Computed values

Cd3Zn3TeS3Se2 [Cm], neutral S vacancy (site 3 of 3), supercell size: 36 atoms
functional: M06-SX
calculated widest gap near the Fermi level: 2.166 eV
calculated gap between filled and empty levels: 2.166 eV